First-principles data

[TM] monoclinic Hf1 La2 O5 (space group #15), Cl substitutional on O (site 1 of 3), 10% Cl substitution: net spin moment of the cell = 1 μB, largest spin moment on one atom = 0.159 μB
[HSE06+D3] monoclinic S2 Se4 Sn2 Ti1 (space group #12): lattice constant a = 13.89 Å, lattice constant b = 3.668 Å, lattice constant c = 9.016 Å, density = 5.032 g/cm³, mean distance to the nearest neighbour = 2.568 Å, β of the conventional cell = 107.1 °
[DFT (PBEsol)] hexagonal Al1 C1 Cr1 Zr1(11-20) (space group #187), film 7.7 angstroms in thickness: mean distance to the nearest neighbour = 2.174 Å, distance between the film's outermost nuclei = 6.538 Å, shortest distance between two atoms = 1.898 Å
[DFT (r2SCAN)] hexagonal Au2 Ga2 Sn1(0001) (space group #194), film 12.8 angstroms in thickness: work function = 4.23 eV
[hybrid DFT (HSE06)] NaMg2AlS4 (space group I-42m), (100) surface, 15.0 Å film: calculated smallest direct gap = 3.156 eV
[r2SCAN+D3(BJ)] trigonal Mo1 S2 Se2 Ti1 (space group #156): lattice constant a = 3.313 Å, lattice constant c = 12.50 Å
[DFT (PBEsol)] orthorhombic Ir1 Si1 Ti1 (space group #62), neutral Si vacancy, cell size N_atoms = 24 (remark: doubtful: the average over energy may be far from the value at the Fermi level itself, and can even change the other way): density of states within about 0.4 eV of the Fermi level = 0.648 states/eV per atom
[PBEsol+DMFT] monoclinic K1 S8 V5 (space group #12), neutral vanadium vacancy (site 1 of 3), cell size N_atoms = 28: largest lasting moment of a d shell in the paramagnet = 0.642 μB, largest instantaneous moment of a d shell = 1.925 μB
[DFT (PBEsol)] orthorhombic Ca2 O3 S1 Zn2 (space group #25): formation energy = -1.81 eV/atom
[r2SCAN+SOC] Sc4Ir2Si (space group R-3m), (11-20) surface, 11.3 Å film: work function = 3.61 eV
[DFT (r2SCAN)] orthorhombic Ge6 Ta2 Ti1 (space group #21): density of states within about 0.4 eV of the Fermi level = 0.289 states/eV per atom
[DFT (PBEsol)] InGa2N2As (space group P3m1): lattice constant a = 3.554 Å, lattice constant c = 17.77 Å
[DFT (LDA)] Ti2InN MAX phase, Ta substitutional on Ti, sublattice concentration 1/16: density of states within about 0.4 eV of the Fermi level = 0.527 states/eV per atom
[WC] trigonal Bi1 Br6 Cs1 Ge1(11-20) (space group #149), film 7.3 angstroms in thickness (remark: doubtful: it includes the strain energy of another functional's geometry): surface energy = 0.12 J/m2
[MS-B86bl] tetragonal iron indium selenide (FeIn2Se4) (space group #121): largest spin moment on one atom = 3.388 μB
[DFT (PBEsol)] orthorhombic lutetium(III) telluride (Lu2Te3) (space group #70), (010) facet, film 11.9 angstroms in thickness: surface energy = 0.42 J/m2